{"compound": "ThO(CO3)", "space_group": "#190", "system": "(11-20) slab", "method": "r²SCAN+rVV10", "γ_surf [J/m2]": 1.24}
{"compound": "orthorhombic BaNi2P4", "method": "r²SCAN", "magnetic moment [Bohr magnetons per atom]": 0.00}
{"compound": "In3GaSe3", "space_group": "#58", "method": "the study of doping limits (r²SCAN, against HSE06's band edges)", "p-type doping limit relative to the valence band maximum [eV]": 0.33, "E_CBM − E_pin for n-type doping [eV]": 0.10}
{"compound": "Nb6O", "space_group": "P42/mnm", "system": "(111) surface", "method": "r²SCAN", "γ_surf [J/m2]": 2.20}